compound  space group  system  functional  theoretical band gap E_g [eV]  experiment
CdCN2 (cadmium carbodiimide)  R-3m, #166  strained +2.4% in shear between [11-20] and [1-100]  PBEsol  2.2  -
hafnium tungsten nitride (HfWN2)  P-6m2, #187  -  r²SCAN  0.0  -
Rh (elemental rhodium)  P6_3/mmc, #194  (0001)-plane biaxial strain: +2%  HSE03  0.0  unstrained Rh (Fm-3m): band gap = 0 eV (a metal, no gap)
AuCs4Br2Cl  P2/m, #10  -  HSE06  4.0  -